Simulation summary

Formula; Space group; Functional; Result
Ba4AuTe3; Pmmm; r2SCAN+rVV10; "log moment slope with log volume 0.55; hydrostatic bulk modulus 30.9 GPa"
I6LiRb3Tl2; C2/m, no. 12; r2SCAN+rVV10; band centre from the valence band top (filled shells, I 5p) -1.20 eV
La6PtS2Se3; C2/m, no. 12; r2SCAN+rVV10; volume 27.2 Å³/atom
K2Al2Sb2O7; P-3m1; DFT (r2SCAN); "hole mass (in the ab plane) 7.9 m_e; hole mass (along c) 1.4 m_e"